{"compound": "NiPtPd8Bi2", "space_group": "C2/m", "system": "at 6 GPa", "method": "HSE06", "volume [Å³ per atom]": 15.4}
{"compound": "HfZrSnS6 (hafnium zirconium tin sulfide)", "space_group": "Cm", "method": "r2SCAN+D3(BJ)", "volume [Å³ per atom]": 22.9}